Compound & Symmetry & Method & Result \\
\hline
intermetallic Mg$_{4}$RhGa & #15 & r2SCAN & interband ε$_{2}$ at 0.5 eV 126; interband ε$_{2}$ at 0.75 eV 87; interband ε$_{2}$ at 1 eV 59; interband ε$_{2}$ at 1.25 eV 39; interband ε$_{2}$ at 1.5 eV 29; interband ε$_{2}$ at 2 eV 18 \\
intermetallic SrCaZn$_{10}$ & #47 & r2SCAN & interband ε$_{2}$ at 0.5 eV 109; interband ε$_{2}$ at 0.75 eV 26; interband ε$_{2}$ at 1 eV 14; interband ε$_{2}$ at 1.25 eV 15; interband ε$_{2}$ at 1.5 eV 18; interband ε$_{2}$ at 2 eV 25 \\
intermetallic HoMgSn & #139 & r2SCAN & interband ε$_{2}$ at 3 eV 14; interband ε$_{2}$ at 5 eV 7.9 \\
intermetallic Mn$_{3}$Rh & #71 & r2SCAN & interband ε$_{2}$ at 0.5 eV 32; interband ε$_{2}$ at 0.75 eV 20; interband ε$_{2}$ at 1 eV 20; interband ε$_{2}$ at 1.25 eV 24; interband ε$_{2}$ at 1.5 eV 26; interband ε$_{2}$ at 2 eV 32 \\
intermetallic LaPd$_{2}$Ga$_{3}$ & #191 & r2SCAN & interband ε$_{2}$ at 0.5 eV 26; interband ε$_{2}$ at 0.75 eV 13; interband ε$_{2}$ at 1 eV 13; interband ε$_{2}$ at 1.25 eV 19; interband ε$_{2}$ at 1.5 eV 22; interband ε$_{2}$ at 2 eV 14 \\
intermetallic MnPt$_{2}$Au & #139 & r2SCAN & interband ε$_{2}$ at 0.5 eV 63; interband ε$_{2}$ at 0.75 eV 61; interband ε$_{2}$ at 1 eV 42; interband ε$_{2}$ at 1.25 eV 36; interband ε$_{2}$ at 1.5 eV 32; interband ε$_{2}$ at 2 eV 29 \\
intermetallic La$_{6}$PdAu & #139 & r2SCAN & interband ε$_{2}$ at 0.5 eV 90; interband ε$_{2}$ at 0.75 eV 68; interband ε$_{2}$ at 1 eV 46; interband ε$_{2}$ at 1.25 eV 45; interband ε$_{2}$ at 1.5 eV 40; interband ε$_{2}$ at 2 eV 20 \\
barium lanthanum copper sulfide BaLa$_{2}$CuS$_{4}$ & #63 & r²SCAN+rVV10 & interband ε$_{2}$ at 3 eV 3.8; interband ε$_{2}$ at 5 eV 5.1 \\
intermetallic Ba$_{2}$AuIn$_{3}$Al$_{4}$ & #115 & r2SCAN & interband ε$_{2}$ at 3 eV 16; interband ε$_{2}$ at 5 eV 4.8 \\
intermetallic AcZnAl$_{3}$ & #107 & r2SCAN & interband ε$_{2}$ at 0.5 eV 73; interband ε$_{2}$ at 0.75 eV 42; interband ε$_{2}$ at 1 eV 39; interband ε$_{2}$ at 1.25 eV 38; interband ε$_{2}$ at 1.5 eV 30; interband ε$_{2}$ at 2 eV 30 \\
hexagonal close-packed Ir & - & r2SCAN & interband ε$_{2}$ at 3 eV 23; interband ε$_{2}$ at 5 eV 7.6 \\
Bi4Te5Se & C2/m & r²SCAN+rVV10 & interband ε$_{2}$ at 3 eV 24; interband ε$_{2}$ at 5 eV 3.1 \\
cobalt arsenide CoAs & #62 & r2SCAN & interband ε$_{2}$ at 0.5 eV 31; interband ε$_{2}$ at 0.75 eV 23; interband ε$_{2}$ at 1 eV 23; interband ε$_{2}$ at 1.25 eV 26; interband ε$_{2}$ at 1.5 eV 27; interband ε$_{2}$ at 2 eV 16 \\
cerium niobium oxide Ce$_{4}$NbO$_{10}$ & #166 & r²SCAN+U & interband ε$_{2}$ at 3 eV 5.5; interband ε$_{2}$ at 5 eV 4.7 \\
intermetallic Y$_{2}$Pt$_{3}$CuAl$_{4}$ & #115 & r2SCAN & interband ε$_{2}$ at 3 eV 5.3; interband ε$_{2}$ at 5 eV 8.1 \\
Ca2AgIn & P4/mmm & r2SCAN & interband ε$_{2}$ at 0.5 eV 45; interband ε$_{2}$ at 0.75 eV 22; interband ε$_{2}$ at 1 eV 8.8; interband ε$_{2}$ at 1.25 eV 6.0; interband ε$_{2}$ at 1.5 eV 5.6; interband ε$_{2}$ at 2 eV 7.2 \\
Y3ZnGa12 & P4/mmm & r2SCAN & interband ε$_{2}$ at 0.5 eV 87; interband ε$_{2}$ at 0.75 eV 75; interband ε$_{2}$ at 1 eV 84; interband ε$_{2}$ at 1.25 eV 72; interband ε$_{2}$ at 1.5 eV 53; interband ε$_{2}$ at 2 eV 34 \\
AgIn2Se4 & P-42m & r²SCAN+rVV10 & interband ε$_{2}$ at 3 eV 2.6; interband ε$_{2}$ at 5 eV 7.5 \\
intermetallic Sr$_{3}$Au$_{2}$Ga$_{3}$ & #63 & r2SCAN & interband ε$_{2}$ at 0.5 eV 76; interband ε$_{2}$ at 0.75 eV 43; interband ε$_{2}$ at 1 eV 32; interband ε$_{2}$ at 1.25 eV 22; interband ε$_{2}$ at 1.5 eV 16; interband ε$_{2}$ at 2 eV 12 \\
intermetallic Ru$_{2}$AlSn & #225 & r2SCAN & interband ε$_{2}$ at 0.5 eV 16; interband ε$_{2}$ at 0.75 eV 5.3; interband ε$_{2}$ at 1 eV 2.5; interband ε$_{2}$ at 1.25 eV 1.9; interband ε$_{2}$ at 1.5 eV 3.2; interband ε$_{2}$ at 2 eV 9.7 \\
Pd$_{8}$Ge$_{2}$Te & #12 & r2SCAN & interband ε$_{2}$ at 3 eV 11; interband ε$_{2}$ at 5 eV 6.1 \\
La$_{6}$PTe$_{3}$S$_{2}$ & #12 & r²SCAN+rVV10 & interband ε$_{2}$ at 0.5 eV 80; interband ε$_{2}$ at 0.75 eV 25; interband ε$_{2}$ at 1 eV 22; interband ε$_{2}$ at 1.25 eV 13; interband ε$_{2}$ at 1.5 eV 5.3; interband ε$_{2}$ at 2 eV 2.2 \\
zirconium molybdenum ruthenium boride Zr$_{2}$MoRu$_{5}$B$_{2}$ & #127 & r2SCAN & interband ε$_{2}$ at 0.5 eV 11; interband ε$_{2}$ at 0.75 eV 12; interband ε$_{2}$ at 1 eV 18; interband ε$_{2}$ at 1.25 eV 28; interband ε$_{2}$ at 1.5 eV 39; interband ε$_{2}$ at 2 eV 34 \\
niobium tin antimonide NbSnSb & #70 & r2SCAN & interband ε$_{2}$ at 0.5 eV 29; interband ε$_{2}$ at 0.75 eV 22; interband ε$_{2}$ at 1 eV 25; interband ε$_{2}$ at 1.25 eV 26; interband ε$_{2}$ at 1.5 eV 27; interband ε$_{2}$ at 2 eV 25 \\
intermetallic NdPdSn & #189 & r2SCAN & interband ε$_{2}$ at 3 eV 19; interband ε$_{2}$ at 5 eV 7.5 \\
intermetallic Mg$_{4}$Ag$_{5}$Ga$_{2}$ & #12 & r2SCAN & interband ε$_{2}$ at 3 eV 9.4; interband ε$_{2}$ at 5 eV 2.3 \\
HfPtAu & P4/mmm & r2SCAN & interband ε$_{2}$ at 0.5 eV 5.3; interband ε$_{2}$ at 0.75 eV 5.7; interband ε$_{2}$ at 1 eV 8.7; interband ε$_{2}$ at 1.25 eV 14; interband ε$_{2}$ at 1.5 eV 11; interband ε$_{2}$ at 2 eV 8.7 \\
intermetallic Nd$_{2}$Cu$_{2}$Cd & #127 & r2SCAN & interband ε$_{2}$ at 0.5 eV 79; interband ε$_{2}$ at 0.75 eV 54; interband ε$_{2}$ at 1 eV 37; interband ε$_{2}$ at 1.25 eV 25; interband ε$_{2}$ at 1.5 eV 19; interband ε$_{2}$ at 2 eV 12 \\
intermetallic MgNi$_{2}$Bi$_{4}$ & #63 & r²SCAN+rVV10 & interband ε$_{2}$ at 3 eV 15; interband ε$_{2}$ at 5 eV 8.3 \\
scandium zinc silicide ScZnSi & #194 & r2SCAN & interband ε$_{2}$ at 0.5 eV 12; interband ε$_{2}$ at 0.75 eV 35; interband ε$_{2}$ at 1 eV 37; interband ε$_{2}$ at 1.25 eV 40; interband ε$_{2}$ at 1.5 eV 24; interband ε$_{2}$ at 2 eV 19 \\
intermetallic Pt$_{3}$CuSn & #15 & r2SCAN & interband ε$_{2}$ at 3 eV 11; interband ε$_{2}$ at 5 eV 7.0 \\
hexagonal Rh3DyB2 & P6/mmm & r2SCAN & interband ε$_{2}$ at 0.5 eV 41; interband ε$_{2}$ at 0.75 eV 40; interband ε$_{2}$ at 1 eV 27; interband ε$_{2}$ at 1.25 eV 26; interband ε$_{2}$ at 1.5 eV 27; interband ε$_{2}$ at 2 eV 15 \\